Computed values

[PBEsol on r²SCAN+rVV10 geometries] anatase TiO2 with 1 Hf for Ti in 8 formula units, (001) film at 0% biaxial strain, space group P-42m, the ideal anatase cell's axes a ≤ b (remark: this method missed its lab check): clamped-ion permittivity ε∞,a = 6.50, high-frequency dielectric constant along b = 6.50, ε∞ along c = 5.91
[PBEsol on r²SCAN+rVV10 geometries] perovskite CaTiO3 with 4 La for Ca and 4 Al for Ti in 8 formula units, one quasi-random cell, stress-free, space group P1, pseudocubic axes a ≤ b ≤ c (remark: this method missed its lab check): clamped-ion permittivity ε∞,a = 5.29, high-frequency dielectric constant along b = 5.27, ε∞ along c = 5.33
[PBEsol] perovskite phase of PrScO3, Pnma phase, no external stress, a ≤ b ≤ c in pseudocubic notation (remark: the same calculation in PBEsol on the r2SCAN+rVV10 structure missed its lab check): clamped-ion permittivity ε∞,a = 4.83, high-frequency dielectric constant along b = 5.07, ε∞ along c = 5.07
[PBEsol] Be-doped rock-salt MgO (2 Be replacing Mg in 16 formula units), single SQS, (111) film under +1% biaxial strain, space group P1, pseudocubic axes a ≤ b ≤ c (remark: the same calculation in PBEsol on the r2SCAN+rVV10 structure missed its lab check): clamped-ion permittivity ε∞,a = 3.21, high-frequency dielectric constant along b = 3.21, ε∞ along c = 3.23
[PBEsol] perovskite phase of SrTiO3, film orientation: (111), biaxial strain: -0.5%, SG: P1, axes: pseudocubic, a ≤ b ≤ c (remark: the same calculation in PBEsol on the r2SCAN+rVV10 structure missed its lab check; its symmetry isn't settled): clamped-ion permittivity ε∞,a = 6.23, high-frequency dielectric constant along b = 6.20, ε∞ along c = 6.29
[LDA] rutile TiO2 with 1 Sn for Ti in 8 formula units, (001) film at -2% biaxial strain, space group Immm, the ideal rutile cell's axes a ≤ b (remark: the same calculation in PBEsol on the r2SCAN+rVV10 structure missed its lab check; functionals give different space groups): clamped-ion permittivity ε∞,a = 7.06, high-frequency dielectric constant along b = 7.06, ε∞ along c = 8.05
[PBEsol on r²SCAN+rVV10 geometries] perovskite BaTiO3, (001) film at -3% biaxial strain, space group P4mm, pseudocubic axes a ≤ b (remark: this method missed its lab check): clamped-ion permittivity ε∞,a = 6.23, high-frequency dielectric constant along b = 6.23, ε∞ along c = 5.24
[PBEsol] rutile modification of TiO2, (101) film at -2% biaxial strain, space group P21/c, the ideal rutile cell's axes (remark: the same calculation in PBEsol on the r2SCAN+rVV10 structure missed its lab check): clamped-ion permittivity ε∞,a = 7.53, high-frequency dielectric constant along b = 7.44, ε∞ along c = 8.74
[PBEsol] Al/F co-doped SrHfO3 perovskite (1 Al replacing Hf and 1 F replacing O per 8 f.u.), minimum-energy configuration among those sampled, fully optimized, P1 symmetry, a ≤ b ≤ c in pseudocubic notation (remark: the same calculation in PBEsol on the r2SCAN+rVV10 structure missed its lab check): clamped-ion permittivity ε∞,a = 4.30, high-frequency dielectric constant along b = 4.31, ε∞ along c = 4.27
[PBEsol on r²SCAN+rVV10 geometries] perovskite-type BaTiO3 in which hafnium replaces 3 of the titanium atoms in 8 formula units, one fully relaxed SQS supercell, Cm symmetry, apc ≤ bpc ≤ cpc (remark: this method missed its lab check): clamped-ion permittivity ε∞,a = 5.44, high-frequency dielectric constant along b = 5.30, ε∞ along c = 5.30
[PBEsol] anatase-type TiO2 containing 1 oxygen vacancy and 2 Ti-site Gd for every 8 formula units, most stable of the configurations tested, unstressed, P1 space group, axes in the ideal anatase setting with a ≤ b (remark: the same calculation in PBEsol on the r2SCAN+rVV10 structure missed its lab check; the anatase cell is probably only metastable; the anatase cell is partly reconstructed): clamped-ion permittivity ε∞,a = 5.59, high-frequency dielectric constant along b = 5.21, ε∞ along c = 5.43
[PBEsol on r²SCAN+rVV10 geometries] TiO2 (anatase, 8 f.u. cell, 1 S in place of O), stress-free, space group P1, the ideal anatase cell's axes a ≤ b (remark: this method missed its lab check; functionals give different space groups): clamped-ion permittivity ε∞,a = 6.90, high-frequency dielectric constant along b = 7.57, ε∞ along c = 6.77
[PBEsol] rutile TiO2/ZrO2 (101) superlattice, repeated bilayer of 1 and 1 cation planes, free of stress, Pc, expressed in the ideal rutile basis (remark: the same calculation in PBEsol on the r2SCAN+rVV10 structure missed its lab check): clamped-ion permittivity ε∞,a = 5.65, high-frequency dielectric constant along b = 5.83, ε∞ along c = 6.59
[LDA] Ga/Sb co-substituted rutile TiO2 (4 Ga and 4 Sb per 8 f.u., each replacing one Ti), most stable configuration found, fully relaxed, P-421m symmetry, ideal rutile axes, a ≤ b (remark: the same calculation in PBEsol on the r2SCAN+rVV10 structure missed its lab check): clamped-ion permittivity ε∞,a = 4.41, high-frequency dielectric constant along b = 4.41, ε∞ along c = 4.74
[PBEsol] SrTiO3 perovskite with 1 Sr on Ti sites and 1 oxygen vacancy per 8 f.u., minimum-energy configuration among those sampled, fully optimized, P1 symmetry, a ≤ b ≤ c in pseudocubic notation (remark: the same calculation in PBEsol on the r2SCAN+rVV10 structure missed its lab check): clamped-ion permittivity ε∞,a = 5.31, high-frequency dielectric constant along b = 5.29, ε∞ along c = 5.24
[PBEsol on r²SCAN+rVV10 geometries] TiO2 in the rutile structure with La on 2 of the Ti sites and 1 O site left vacant in 8 formula units, lowest-energy arrangement considered, (101) film with in-plane lattice parameters fixed to those of MoO2, SG P1, axes as in ideal rutile (remark: this method missed its lab check; the rutile cell is probably only metastable; the rutile cell is partly reconstructed; for one orientation of the dopants): clamped-ion permittivity ε∞,a = 5.07, high-frequency dielectric constant along b = 5.09, ε∞ along c = 5.46
[LDA] perovskite phase of CaZrO3, pseudomorphic (001) layer, equibiaxial strain +1%, crystal symmetry P21/m, pseudocubic axis convention a ≤ b (remark: the same calculation in PBEsol on the r2SCAN+rVV10 structure missed its lab check): clamped-ion permittivity ε∞,a = 4.71, high-frequency dielectric constant along b = 4.64, ε∞ along c = 4.70
[LDA] perovskite-type SrTiO3 in which calcium replaces 4 of the strontium atoms in 8 formula units, one quasi-random cell, (001) film at -2% biaxial strain, space group P42mc, pseudocubic axes a ≤ b (remark: the same calculation in PBEsol on the r2SCAN+rVV10 structure missed its lab check; for one orientation of the dopants): clamped-ion permittivity ε∞,a = 5.98, high-frequency dielectric constant along b = 5.98, ε∞ along c = 5.31
[PBEsol] Y/Ta co-substituted rutile TiO2 (1 Y and 1 Ta per 8 f.u., each replacing one Ti), lowest-energy config. found, stress = 0, SG Cm, ideal rutile axes, a ≤ b (remark: the same calculation in PBEsol on the r2SCAN+rVV10 structure missed its lab check): clamped-ion permittivity ε∞,a = 6.14, high-frequency dielectric constant along b = 6.14, ε∞ along c = 7.18
[PBEsol] rutile cell of 8 TiO2 formula units with 1 Ti replaced with Al and 1 H inserted interstitially, lowest-energy config. found, film: (001), biaxial strain: -2%, SG P1, axes: ideal rutile with a ≤ b (remark: the same calculation in PBEsol on the r2SCAN+rVV10 structure missed its lab check): clamped-ion permittivity ε∞,a = 6.57, high-frequency dielectric constant along b = 6.66, ε∞ along c = 7.48
[PBEsol] rutile TiO2, (100) film clamped to the lattice of WO2, space group C2, the ideal rutile cell's axes (remark: the same calculation in PBEsol on the r2SCAN+rVV10 structure missed its lab check): clamped-ion permittivity ε∞,a = 6.36, high-frequency dielectric constant along b = 6.76, ε∞ along c = 8.48
[PBEsol] TiO2 in the rutile structure with Gd on 2 of the Ti sites and 1 O site left vacant in 12 formula units, space group P1, lowest-energy configuration sampled, fully relaxed at zero pressure, a ≤ b in the parent rutile frame (remark: the same calculation in PBEsol on the r2SCAN+rVV10 structure missed its lab check; the rutile cell is partly reconstructed; the rutile cell can't hold a distortion that may lower it): clamped-ion permittivity ε∞,a = 5.81, high-frequency dielectric constant along b = 5.80, ε∞ along c = 6.49
[PBEsol] rutile TiO2/GeO2 (001) superlattice, repeated bilayer of 3 and 3 cation planes, free of stress, Amm2, ideal rutile basis ordered so that a ≤ b (remark: the same calculation in PBEsol on the r2SCAN+rVV10 structure missed its lab check): clamped-ion permittivity ε∞,a = 5.69, high-frequency dielectric constant along b = 5.69, ε∞ along c = 6.42
[PBEsol on r²SCAN+rVV10 geometries] Sr3Ti2O7 member of the Ruddlesden-Popper homologous series, (001) thin film, 0% in-plane biaxial strain, I4/mmm, ideal Ruddlesden-Popper setting with a ≤ b (remark: this method missed its lab check): clamped-ion permittivity ε∞,a = 5.54, high-frequency dielectric constant along b = 5.54, ε∞ along c = 5.26